According to DD-PBE0 on HSE06 geometries, a manganese substitutional on gallium next to a hydrogen interstitial (Mn<sub>Ga</sub>–H<sub>i</sub>) in hexagonal gallium nitride (charge +1, spin 2, about Cs symmetry, nucleus: Ga with 4 N at 1.92 to 1.99 Å, 2.78 Å from the atom with the most spin) (remark: the isotropic part lacks core polarization) has an isotropic ⁶⁹Ga hyperfine coupling a of 13.0 MHz and an axial ⁶⁹Ga hyperfine coupling b (A∥ = a + 2b) of 1.02 MHz.